Simulation summary

* Sc2AsBi (P4/mmm): MS2 volume 23.6 Å³/atom
* Au4InSn2Sb (Pmm2): r2SCAN meta-GGA density of states within about 0.2 eV of the Fermi level 0.390 states/eV per atom
* RbReF6 (R-3), in the CsReF6 lattice: DFT (PBEsol) (remark: doubtful: the average over energy may be far from the value at the Fermi level itself, and can even change the other way) density of states within about 0.2 eV of the Fermi level 1.004 states/eV per atom
* MnAu9Co2 (P4/mmm): PBEsol+DMFT largest lasting moment of a d shell in the paramagnet 3.874 μB, largest instantaneous moment of a d shell 3.945 μB
* UWB4 (Cmmm): r2SCAN meta-GGA (remark: doubtful: the cells may be in different spin or electronic states, so their differences needn't come from the stated change) formation energy -0.54 eV/atom
* LuScNb2Si2 (P4mm): r2SCAN meta-GGA calculated band gap 0.00 eV
* KNaSrCaI6 (R3): TPSS (remark: doubtful: it includes the strain energy of another functional's geometry) formation energy -1.68 eV/atom
* CoGe (F-43m): DFT-LDA (remark: doubtful: it includes the strain energy of another functional's geometry) energy relative to the C2/m structure 830.8 meV/atom